[GGA-PBE] CaMgF4 (I41md), Al-on-Ca substitution, 1 in every 4 substituted (remark: doubtful): net magnetic moment of the simulation cell (spin only) = 0.407 μB, maximum atom-resolved spin moment = 0.044 μB
[GGA-PBEsol] Ga3AlN4 (Pm), Pb-on-Al substitution, 1 in every 4 substituted: net magnetic moment of the simulation cell (spin only) = 0.925 μB, maximum atom-resolved spin moment = 0.140 μB
[GGA-PBEsol] ScAl7N8 (Cm), Hg-on-Al substitution (site 3 of 5), dopant: Hg, 14.3%: net magnetic moment of the simulation cell (spin only) = 1 μB, maximum atom-resolved spin moment = 0.199 μB
[GGA-PBE] HfVO4 (Pmn21), neutral Hf-on-V antisite, 24-atom cell: net magnetic moment of the simulation cell (spin only) = 2.998 μB, maximum atom-resolved spin moment = 1.015 μB
[r²SCAN+rVV10] Ti2MnOs (Fm-3m), Zn-on-Mn substitution, 1 in every 8 substituted (remark: doubtful): net magnetic moment of the simulation cell (spin only) = 3.498 μB
[r²SCAN+rVV10] PbCl2-type stannous chloride, In-on-Sn substitution, 1 in every 8 substituted: net magnetic moment of the simulation cell (spin only) = 1 μB, maximum atom-resolved spin moment = 0.421 μB
[WC] GeSiN2O (Cm), Cl-on-O substitution (next to 2 Ge), 1 in every 6 substituted (remark: doubtful): net magnetic moment of the simulation cell (spin only) = 0.184 μB, maximum atom-resolved spin moment = 0.036 μB
[DFT-LDA] SrWO4 (C2/c), Nb substituting for W, 1 in 4: net magnetic moment of the simulation cell (spin only) = 1 μB, maximum atom-resolved spin moment = 0.145 μB
[GGA-PBEsol] potassium pentafluoroaluminate (K2AlF5) (P4/mmm), Hg-on-Al substitution, 1 in every 4 substituted: net magnetic moment of the simulation cell (spin only) = 1 μB, maximum atom-resolved spin moment = 0.307 μB
[GGA-PBEsol] tetragonal zinc orthotitanate, Sb-on-Ti substitution, 1 in every 4 substituted (remark: doubtful: the moment doesn't fit the electron count, so bands are partly filled on this k-mesh): net magnetic moment of the simulation cell (spin only) = 0.777 μB, maximum atom-resolved spin moment = 0.277 μB
[GGA-PBEsol] Y2TaNbO8 (C2), P substituting for O (site 2 of 4), 6.25% P: net magnetic moment of the simulation cell (spin only) = 1 μB, maximum atom-resolved spin moment = 0.308 μB
[GGA-PBEsol] Ge3Si3N8 (R3), neutral Ge vacancy, 28-atom cell: net magnetic moment of the simulation cell (spin only) = 4 μB, maximum atom-resolved spin moment = 0.499 μB
[GGA-PBEsol] Zn2SeTe (R3m), Bi-on-Se substitution, dopant: Bi, 25% (remark: doubtful): net magnetic moment of the simulation cell (spin only) = 0.239 μB, maximum atom-resolved spin moment = 0.046 μB
[AM05] Ag2PbO2 (C2/c), N substituting for O, 25% N (remark: doubtful: the moment doesn't fit the electron count, so bands are partly filled on this k-mesh): net magnetic moment of the simulation cell (spin only) = 0.550 μB, maximum atom-resolved spin moment = 0.251 μB
[PBE+D3(BJ)] MoTe4Br (P-1), Bi-on-Te substitution (site 3 of 4), 1 in every 16 substituted (remark: doubtful): net magnetic moment of the simulation cell (spin only) = 0.902 μB
[GGA-PBE] Sn4S5Se2Te (Cm), neutral vacant S site (site 4 of 4), 24 atoms per supercell (remark: doubtful): net magnetic moment of the simulation cell (spin only) = 0.104 μB, maximum atom-resolved spin moment = 0.016 μB
[r2SCAN meta-GGA] BN, Ge substituting for N in a sheet, 1 in 16: net magnetic moment of the simulation cell (spin only) = 1 μB, maximum atom-resolved spin moment = 0.358 μB
[GGA-PBE] CaTe2 (Pa-3), P-on-Te substitution, 1 in every 16 substituted: net magnetic moment of the simulation cell (spin only) = 1 μB, maximum atom-resolved spin moment = 0.578 μB
[PBE+D3(BJ)] CdZnSeTe (P3m1), neutral Cd-on-Te antisite defect, 36 atoms per supercell (remark: doubtful): net magnetic moment of the simulation cell (spin only) = 0.000 μB
[GGA-PBEsol] Ga3Te2Se, Sb-on-Te substitution (site 4 of 4) in a sheet, dopant: Sb, 8.33% (remark: doubtful): net magnetic moment of the simulation cell (spin only) = 0.500 μB, maximum atom-resolved spin moment = 0.063 μB
[rev-vdW-DF2] Mo4S5SeTe2 (P3m1), neutral vacant Mo site (site 4 of 4), 36 atoms per supercell (remark: doubtful): net magnetic moment of the simulation cell (spin only) = 0.395 μB, maximum atom-resolved spin moment = 0.076 μB
[r2SCAN meta-GGA] Ti3SnS8, Nb-on-Ti substitution in a sheet, 1 in every 9 substituted (remark: doubtful): net magnetic moment of the simulation cell (spin only) = 0.500 μB, maximum atom-resolved spin moment = 0.176 μB
[r²SCAN+rVV10] In2GaAlO6 (R3), Hg-on-Al substitution, 1 in every 4 substituted: net magnetic moment of the simulation cell (spin only) = 1 μB, maximum atom-resolved spin moment = 0.192 μB
[DFT-LDA] rock-salt PbSe (Fm-3m), Bi substituting for Pb, 12.5% Bi (remark: doubtful): net magnetic moment of the simulation cell (spin only) = 0.001 μB, maximum atom-resolved spin moment = 0.000 μB